First-principles data

zirconium tin carbide MAX phase by r²SCAN + Boltzmann transport with electron-phonon scattering (remark: this method missed its lab check on Hall coefficients for a constant mean free path) => ordinary low-field Hall coefficient R_H for B ∥ a at 295 K (negative for electrons) -2.14 ×10⁻¹⁰ m³/C, ordinary weak-field Hall coefficient at 295 K with the field along the c axis (negative for electron-like carriers) 0.086 ×10⁻¹⁰ m³/C, ordinary R_H at 295 K (low-field limit, directional average, negative if electron-like) -1.40 ×10⁻¹⁰ m³/C, phonon-limited μ_H at 295 K (from directional averages) 8.0 cm2/V·s
clean Mo(110), reaction WF6 → WF5* + F*, lateral cell area: 1.12 nm² by r²SCAN+rVV10 => W–F separation at the saddle point for the bond that breaks 2.53 Å, lower bound on ν_imag of the transition state 116 cm^-1, ZPE(TS) − ZPE(separated reactants) -0.03 eV
the reaction Ni(acac)2* → Ni(CH3C(O)CC(CH3)O)(acac)* + H* on Al/Ni-terminated NiAl(110) precovered with 1.2 acac per nm², 1.64 nm² cell, acac: acetylacetonate by harmonic transition-state theory on optB88-vdW//rev-vdW-DF2 (remark: the same calculation in rev-vdW-DF2 missed its lab check on clean surfaces' barriers; any barrier to entering the layer is left out; may be too fast, as any rise to the separated fragments isn't counted) => log10 of the unblocked reaction probability per gas-surface encounter at 300 °C (no blocking by the layer) -3.1
antiparallel-stacked PtS₂ bilayer in the AbC AcB configuration, stacking listed bottom to top, anions in uppercase, under an out-of-plane electric field D/ε0, positive pointing up, fixed atomic positions by HSE06 on r²SCAN+rVV10 geometries (remark: not checked against measurements) => out-of-plane electronic polarisability per unit area over ε_0 (gradient of the potential step against field) 8.93 Å
dissociation of RhFCl⁻ into RhF and Cl⁻ in the gas phase by ωB97M-V//ωB97X-D3(BJ) (remark: not checked against measurements) => energy of dissociation at 0 K 2.78 eV
the gas-phase dissociative electron attachment e⁻ + ZnH(SH) → ZnH + SH⁻ by r²SCAN-D4//ωB97X-D3(BJ) (remark: not checked against measurements) => thermochemical threshold at 0 K 1.39 eV
gas-phase reaction AlH(CH3)Cl → AlCl + CH4 by r²SCAN+rVV10//PBE0-D3(BJ) (remark: the same calculation in ωB97M-V missed its lab check on main-group barriers) => enthalpy of activation at 298 K for a single step 313.3 kJ/mol
wurtzite-type AlN with strontium substituted on 8.33% and tin on 8.33% of the cation sites, no applied stress, one SQS realization with cell contents Al₄₀Sr₄Sn₄N₄₈, uniformly poled (one domain) by r²SCAN+rVV10 (remark: this method missed its lab check) => piezoelectric charge coefficient (d33) 6.0 pm/V, piezoelectric charge coefficient (d31) -2.6 pm/V, piezoelectric charge coefficient (d15) -4.3 pm/V, d33,f of a substrate-clamped film along the c axis 4.20 pm/V
clean Ru(0001), reaction [C7H5O]* + Hf(NMe2)4 → NMe2* + [C7H5O]Hf(NMe2)3* (Hf(NMe2)4 = tetrakis(dimethylamido)hafnium) at a full inhibitor layer of benzaldehyde (bound by benzaldehyde → C7H5O* + ½ H2; 2.5 per nm²), less one molecule per cell,, lateral cell area: 1.57 nm² by rev-vdW-DF2//r²SCAN+rVV10 (remark: not checked against measurements) => reaction energy to the adsorbed products, relative to the separated reactants -1.58 eV
amorphous Si2N2O with 1.7 NH2, 3.4 OH and 3.4 NH per nm², reaction O-H* + MoOCl4 → O-MoOCl3* + HCl, 1.18 nm² cell, gas at 10 Pa by transition-state theory on optB88-vdW//r²SCAN+rVV10 (remark: r2SCAN+rVV10 missed its lab check on sticking probabilities; its edge-sharing tetrahedra may be unusually reactive; one patch of a glass that a learned potential made; the adsorbed by-product has given its proton to another atom; the slab has a lower form) => log10 of net reaction events per site per second at 150 °C, disregarding competing reactions 4.2, log10 of net reaction events per site per second at 250 °C, disregarding competing reactions 4.2, log10 of net reaction events per site per second at 350 °C, disregarding competing reactions 4.0, log10 of net reaction events per site per second at 450 °C, disregarding competing reactions 3.7
InRhLi₂ (space group F-43m), after r2SCAN structural relaxation by PBEsol + Boltzmann transport with a constant mean free path (remark: the same calculation in r2SCAN missed its lab check; the mean Hall coefficient's sign depends on the scattering that is assumed) => ordinary Hall coefficient R_0 in the weak-field limit at 295 K (negative for electron-like carriers) -0.377 ×10⁻¹⁰ m³/C
a-InGaZnO (In:Ga:Zn = 4:1:1), In atom (neighbours O at 2.03, 2.10, 2.14, 2.24 and 2.35 Å; nearest metal In at 2.83 Å; 2.26 Å from the defect) at an O vacancy (charge +1; the missing O was bonded to 3 In; nearest metals In at 1.8 Å, In at 2.3 Å, In at 2.7 Å, In at 3.8 Å and In at 3.9 Å) by LAK on r²SCAN geometries (remark: not checked against measurements; a learned potential made the glass; it may ionize in a larger cell; the isotropic part lacks core polarization; this form is never the stable one in HSE06) => isotropic part of the ¹¹⁵In hyperfine tensor 1195 MHz, ¹¹⁵In A-tensor principal value (smallest by absolute value) 1156 MHz, intermediate-magnitude principal value of the ¹¹⁵In hyperfine tensor 1157 MHz, largest-magnitude principal value of the ¹¹⁵In hyperfine tensor 1273 MHz
zirconium disilicide (space group Cmcm), Zr–vacancy pair on the Si sublattice by r²SCAN + transition-state theory with r²SCAN vibrations (remark: this method missed its lab check on diffusion in compounds) => log10 of the defect diffusion coefficient along the c axis in cm²/s at 300 °C -19.4
AbA BaB AbA BaB polytype of 4-layer WSe₂, atomic planes listed from the bottom, A/B/C for anions and a/b/c for cations by LDA (remark: not checked against measurements) => site-averaged electrostatic potential difference φ_2 − φ_1 (layers indexed bottom to top) 13.1 mV, site-averaged electrostatic potential difference φ_3 − φ_2 (layers indexed bottom to top) 0.0 mV, site-averaged electrostatic potential difference φ_4 − φ_3 (layers indexed bottom to top) -13.1 mV
gas-phase EI fragmentation AlHF₂ + e⁻ → [AlHF]⁺ + F + 2e⁻ by CCSD(T)//ωB97X-D3(BJ) (remark: not checked against measurements) => thermochemical threshold at 0 K 14.54 eV
otherwise clean Si(001)-2×1, with one P atom in the nearest like top site that isn't bonded to the site, reaction H* + H* → H2(g) (recombinative desorption) at the two atoms of one dimer (Si-H and Si-H), 2.36 nm² cell by transition-state theory on rev-vdW-DF2//r²SCAN+rVV10 (remark: r2SCAN+rVV10 missed its lab check on barriers) => common logarithm of the reaction rate constant over the barrier (s⁻¹) at T = 400 °C -4.1, common logarithm of the reaction rate constant over the barrier (s⁻¹) at T = 600 °C -0.1, common logarithm of the reaction rate constant over the barrier (s⁻¹) at T = 800 °C 2.5, common logarithm of the reaction rate constant over the barrier (s⁻¹) at T = 1000 °C 4.2
conversion of H₂O₂ and SiH₃(GeH₃) to H₂O and SiH₃(OGeH₃) in an aqueous medium, 1 M in pure H2O, no dissociation, no explicit solvent waters by DLPNO-CCSD(T)/CBS//B3LYP-D4 plus ωB97M-V/SMD solvation (remark: checked against only a few measurements) => reaction Gibbs energy Δ_rG at 25 °C -434.1 kJ/mol
amorphous SiO₂ with a surface OH density of 4.1 nm⁻², C atom (in C9H24HfN3; bonded to 2 H, N and C; one of 3 alike) of the adsorbed product of the step O-H* + Hf(NEtMe)4 → O-Hf(NEtMe)3* + HNEtMe, 0.69 nm⁻² coverage by PBEsol ΔSCF on r²SCAN+rVV10 geometries (remark: its lab check passed, but had no case like this; one small patch, and a learned potential made the glass; the surface is metastable, as it has a lower form; the product may have lower forms) => C 1s XPS binding energy referred to the vacuum level of the surface before adsorption and calibrated to a single measured peak 291.10 eV
antipolar orthorhombic (Pbca) ZrO2 with Ti on 6.25% of the cation sites, clamped to the polar phase's (001) plane at +2% biaxial strain, in its own lowest orientation, one quasi-random Zr30Ti2O64 cell by PBEsol (remark: not checked against measurements) => calculated electronic band gap (counting any defect levels) 2.99 eV
one Ag atom on a substrate-free 1T-HfSe₂ single layer with an isolated Se vacancy in the upper atomic plane of Se, at its adsorption site for approach from above by r²SCAN+rVV10 => Bader charge of Ag -0.43 e, shortest Ag–Hf distance d_min 2.90 Å
HfO₂ (Pca2₁) doped with Ce at 9.38% of the cation sublattice, no applied stress, one SQS realization with cell contents Hf₂₉Ce₃O₆₄ by r²SCAN+rVV10 => CN_eff(Ce) 6.7, d_mean(Ce), bond length 2.264 Å, CN_eff(Hf) 6.8, d_mean(Hf), bond length 2.135 Å, CN_eff(O) 3.4, d_mean(O), bond length 2.142 Å
an isolated pair of neutral Co and Pb atoms, lowest electronic state found, relative to the separate atoms by scalar-relativistic MP2 (remark: not checked against measurements; lacks spin-orbit coupling, which matters here; less sure, as one determinant describes the pair poorly; far from CCSD(T), as second order isn't enough) => interatomic potential at 1.8 Å 0.528 eV
gas-phase reaction Co(acac)3 + H2O → Co(OH)(acac)2 + Hacac, acac: acetylacetonato by transition-state theory on r²SCAN-D4//ωB97M-V (remark: not checked against measurements; the saddle lies below the separated products; a ground state's spin is unsure; the products need a change of spin; the barrier from the reactants' complex may be much higher) => log10 k_eff (s⁻¹) per molecule at 100 Pa co-reactant pressure and 200 °C -9.8, log10 k_eff (s⁻¹) per molecule at 100 Pa co-reactant pressure and 300 °C -7.6, log10 k_eff (s⁻¹) per molecule at 100 Pa co-reactant pressure and 400 °C -6.0
freestanding (100)-oriented monoclinic HfO₂ (P21/c) thin film with a thickness of 6 cation layers, NH₃ adsorbed on both faces, 1 per 27 Å² on each by r²SCAN+rVV10 (remark: not checked against measurements) => out-of-plane distance between metal-ion layers 1 and 2, numbered from each free surface and averaged over the two 2.204 Å, out-of-plane distance between metal-ion layers 2 and 3, numbered from each free surface and averaged over the two 2.783 Å, out-of-plane distance between metal-ion layers 3 and 4, numbered from each free surface and averaged over the two 2.230 Å